With r²SCAN, we obtain for one Br atom captured by the Sc monovacancy in scandium trialuminide (No. 221) (Br adjacent to 12 Al) a QTAIM atomic charge q(Br) of -1.15 e and a bromine atomic volume V from Bader partitioning of 22.3 Å³.
Calculations on a Br atom (in Br2Si; bonded to Si, and to Ti of the surface; one of 2 alike) of reacted SiBr4 (split into Br2Si (on Si and Ti) and 2 × Br (on Ti)) on bare C54-phase TiSi2(001) (coverage = 0.64/nm2) with r2SCAN on r2SCAN+rVV10 geometries (remark: the thin slab distorts; the surface is metastable, as it has a lower form; other products may be lower) yield a ground-state Bader charge of Br of -0.64 e, a Bader charge on Br in the core-hole state, including the charge of the hole of -0.05 e and an adsorbate's uptake of Bader electrons in response to core ionisation (overstates the charge transfer) of 0.89.
With r²SCAN, we obtain for Br in an interstitial position in dititanium nitride (No. 136) (other low-energy geometry: Br_N with the ejected host N off-lattice, Br–Ti coordination number 6, Br offset 0.04 Å from the nearest ideal N site) a QTAIM atomic charge q(Br) of -1.48 e and a bromine atomic volume V from Bader partitioning of 20.3 Å³.
With r²SCAN, we obtain for the Br–vacancy complex in aluminium (No. 225) (Br adjacent to 12 Al) a QTAIM atomic charge q(Br) of -1.05 e and a bromine atomic volume V from Bader partitioning of 22.9 Å³.